formula  case  method  remark  result
a-InGaZnO4 obtained at a quenching rate of 270 K ps⁻¹  In atom (neighbours O at 2.05, 2.10, 2.21, 2.25 and 2.26 Å; nearest metal Ga at 3.01 Å; 4.67 Å from the defect) at an O vacancy holding one H (charge 0; as H on metal; the missing O was bonded to 1 In and 3 Zn; nearest metals Zn at 1.9 Å, Zn at 2.1 Å, Zn at 2.3 Å, In at 2.5 Å and Ga at 3.7 Å)  HSE06 on r²SCAN geometries  not checked against measurements; a learned potential made the glass; the structure isn't a minimum in HSE06; this method's Ga and In couplings were 30 to 70% too small in two measured radicals; the isotropic part lacks core polarization; this form is never the stable one in HSE06  ¹¹⁵In hyperfine tensor average (A_xx + A_yy + A_zz)/3 265 MHz; principal value of A(¹¹⁵In) with the smallest magnitude 251 MHz; principal hyperfine parameter A_ii of ¹¹⁵In (second largest in magnitude) 254 MHz; principal hyperfine parameter A_ii of ¹¹⁵In (largest in magnitude) 290 MHz
Co solute at the Σ9(114)[1-10] STGB in fcc Ir  solute swapped for an Ir atom 1.7 Å from the plane of the boundary, one per 1.25 nm² of boundary area  r²SCAN  this method missed its lab check  solute binding energy relative to a substitutional site in bulk Ir, negative if bound -0.10 eV
gas-phase ligand-exchange reaction Ni(C2H5)Cl + Zn(C2H5)2 → Ni(C2H5)2 + Zn(C2H5)Cl  -  ωB97X-D3(BJ)  -  Ni-C bond length in the first product (bond formed by the reaction) 1.86 Å; first-product Mayer bond order for the newly created Ni–C bond 0.88; Hirshfeld charge q(Ni) in the first product 0.07 e; Zn-Cl distance (new bond, second product) 2.11 Å; second-product Mayer bond order for the newly created Zn–Cl bond 1.02; Hirshfeld charge on Zn in the second product 0.50 e
β-Si3N4(0001) with surface densities of 6.0 nm⁻² for NH2 and 6.0 nm⁻² for NH  band of the torsion of CH3 bonded to C (mixed with the rock of CH3 bonded to C; skeletal bend at Ru bonded to six C and N; one mode per cell) at the reacting site after the step Ru(dmbd)(CO)3 → Ru(dmbd)(CO)2* + CO (dmbd = 2,3-dimethylbutadiene), 1.5 nm² per periodic cell  rev-vdW-DF2  not checked against measurements; the product may have lower forms  out-of-plane IR intensity per cell 0.1 km/mol
amorphous In-Ga oxide (In:Ga = 1:5)  O atom (bonded to 1 In and 2 Ga at 1.82 to 2.21 Å) (the 3rd highest in coupling of 3 such), defect-free, quenched sample 6  LAK on r²SCAN geometries  such values missed their lab check; a learned potential made the glass  NQCC C_Q for ¹⁷O 4.01 MHz
conversion of Si(CH3)(NH2)2(NHSiH3) and H2O2 to Si(CH3)(NH2)2(OOH) and SiH3(NH2) in an aqueous medium  solutes in molecular (undissociated) form, 1 M in pure water, implicit solvation only  ωB97M-V/SMD//B3LYP-D4  checked against only a few measurements  G(products) − G(reactants) at 25 °C -28.3 kJ/mol; ΔE_elec of reaction -21.4 kJ/mol
B4 ZnO  complex of Ag replacing Zn and N replacing O, global-minimum configuration found for each charge state  HSE  not checked against measurements  formation enthalpy change ΔH_f of the defect (q = -1, E_F = E_VBM) at -1.5% hydrostatic volumetric strain 106 meV; formation enthalpy change ΔH_f of the defect (q = -1, E_F = E_VBM) at +1.5% hydrostatic volumetric strain -105 meV; E_form(ε_biax = -2%) − E_form(ε_biax = 0), (001) plane, q = -1, E_F = E_V 195 meV; E_form(ε_biax = +2%) − E_form(ε_biax = 0), (001) plane, q = -1, E_F = E_V -214 meV; formation enthalpy change of the defect in charge state -1 with uniaxial loading along [100] to -1% strain, preferred orientation, Fermi energy at the valence-band edge 11 meV; formation enthalpy change of the defect in charge state -1 with uniaxial loading along [100] to +1% strain, preferred orientation, Fermi energy at the valence-band edge -47 meV
bare Ni(111)  Mo atom (in C5MoO5; bonded to 5 C and O, and to 3 Ni of the surface) of reacted Mo(CO)6 (split into C5MoO5 (on Ni) and CO (on Ni)), coverage 1.20 per nm²  PBEsol ΔSCF on r²SCAN+rVV10 geometries  its lab check passed, but had no case like this; its calibration, in a metal, may not carry over; other products may be lower; less sure for a transition metal in a compound  binding energy of the Mo 3d5/2 photoemission line (zero at the Fermi level, calibrated using one measured line) 227.61 eV
F/Si(100) at a coverage of 13.5 atoms/nm² (starting from the clean p(2×2) buckled-dimer surface)  one impact of a neutral 25 eV Kr atom, target at 0 K, bombarded at normal incidence, line of incidence 0.72 Å from F (1.0 Å above the surface) and 1.81 Å from Si (0.2 Å deep), depth zero at the highest host atom, negative on the vacuum side  r²SCAN molecular dynamics  the total energy wasn't well conserved; one trajectory, not a mean  kinetic energy of the target slab 583 fs into the simulation 6.11 eV; kinetic energy of the target slab 667 fs into the simulation 4.71 eV
non-crystalline In–Ga–Zn oxide with [In]:[Ga]:[Zn] = 1:3:6  Zn atom (bonded to 4 O; 3.43 Å from the defect) at interstitial H (charge +1; as a hydroxyl; nearest metals Ga at 2.4 Å, Ga at 2.5 Å, Zn at 2.6 Å, Zn at 2.7 Å and Ga at 2.9 Å)  LAK on r²SCAN geometries  such values missed their lab check; a learned potential made the glass  ⁶⁷Zn NQCC (C_Q) -15.2 MHz
SiMe3Cl adsorbed on AlN(0001), with three F for every four top Al atoms  non-dissociative adsorption, θ = 1.00 nm⁻²  ωB97M-V//r²SCAN+rVV10  not checked against measurements; the slab has an unscreened polarization field; at best metastable, as a reacted form is lower in r2SCAN+rVV10; a bond of the surface opens  ΔE_ads (negative means binding) -1.68 eV
TiF2* + H* → TiF* + HF* on Si/Ti-terminated C54-type TiSi2(131) (a < b < c setting)  -  harmonic transition-state theory on optB88-vdW//rev-vdW-DF2  the same calculation in rev-vdW-DF2 missed its lab check on barriers  200 °C forward rate constant per site at unit coverages, log10(k/s⁻¹) -16.3; 300 °C forward rate constant per site at unit coverages, log10(k/s⁻¹) -11.1; 400 °C forward rate constant per site at unit coverages, log10(k/s⁻¹) -7.4; common logarithm of the rate constant of the back reaction in s⁻¹ per site, at 300 °C and unit coverages 9.8
acetylacetonate adsorbed on Pt(111)  1.69 nm² cell, acac: acetylacetonate  RPBE//rev-vdW-DF2  not checked against measurements  ΔE_f per adsorbate at θ = 0.6 nm⁻² (ref. CH4(g), H2O(g), H2(g)) 7.19 eV; ΔE_f per adsorbate at θ = 1.2 nm⁻² (ref. CH4(g), H2O(g), H2(g)) 7.24 eV; ΔE_f per adsorbate at θ = 1.8 nm⁻² (ref. CH4(g), H2O(g), H2(g)) 7.29 eV; ΔE_f per adsorbate at θ = 2.4 nm⁻² (ref. CH4(g), H2O(g), H2(g)) 7.42 eV; ΔE_f per adsorbate at θ = 3.0 nm⁻² (ref. CH4(g), H2O(g), H2(g)) 7.46 eV; ΔE_f per adsorbate at θ = 3.5 nm⁻² (ref. CH4(g), H2O(g), H2(g)) 7.67 eV
titanium-doped HfO2 in the polar Pca2_1 phase, Ti on 12.5% of cation sites  ε_xx = ε_yy = 0% referred to the polar phase's (111) plane, this phase's own lowest-energy orientation, one SQS realization, Hf28Ti4O64  GGA-PBEsol  not checked against measurements  shortest axis of the pseudocubic unit cell 4.972 Å; intermediate axis length of the pseudocubic unit cell 5.013 Å; length of the longest pseudocubic cell edge 5.212 Å
the reactant complex of the gas-phase ligand exchange YCl3 + Zn(C2H5)2 → Y(C2H5)Cl2 + Zn(C2H5)Cl  singlet  r²SCAN-D4//ωB97X-D3(BJ)  not checked against measurements  enthalpy at 298 K with respect to the infinitely separated reactants -111.3 kJ/mol
monoclinic Ga2O3  complex of Fe replacing Ga and Ge replacing Ga, charge +1, spin 5/2, on the Ga site with 4 O at a mean 1.84 Å and the Ga site with 6 O at a mean 2.00 Å, about C1 symmetry, nucleus: Fe with 6 O at 1.93 to 2.22 Å, part of the defect and with the most spin  HSE  -  ∫(ρ↑ − ρ↓) dV over the atom's Voronoi cell 4.307 electrons; N_s↑ − N_s↓ in the atom's PAW sphere 0.013 electrons; N_p↑ − N_p↓ in the atom's PAW sphere 0.024 electrons; N_d↑ − N_d↓ in the atom's PAW sphere 4.230 electrons